Simulation summary

We ran HSE06 ΔSCF on r2SCAN+rVV10 geometries on a Pt atom (in a molecule with no bond to the surface; bonded to 8 C) of intact adsorbed Pt(MeCp)Me3 on OH-terminated amorphous Al2O3 (7.2 OH nm⁻²) (at a coverage of 0.90/nm²) (remark: its lab check passed, but had no case like this; one small patch, and a learned potential made the glass; the surface is metastable, as it has a lower form; its calibration, in a metal, may not carry over; less sure for a transition metal in a compound) and found that its binding energy Eb of the platinum 4f7/2 level with respect to the vacuum level of the surface without adsorbates (calibrated to one measured line) is 78.39 eV.
We ran r2SCAN ΔSCF on r2SCAN+rVV10 geometries on a surface Pt atom (bonded to 9 Pt, and to Cl and Hf of the adsorbate; 0.1 Å above the adsorbate-free surface's top heavy atom) beside intact adsorbed HfCl4 on bare Pt(111) (coverage 0.94 per nm²) (remark: its lab check passed, but had no case like this) and found that its binding energy of the Pt 4f7/2 photoemission line (zero at the Fermi level, calibrated using one measured line) is 70.98 eV, its Pt 4f7/2 BE shift from the substrate signal is -0.08 eV, its initial-state contribution to the Pt 4f7/2 core-level shift relative to the substrate peak is -0.20 eV and its final-state contribution to the Pt 4f7/2 core-level shift relative to the substrate peak is 0.12 eV.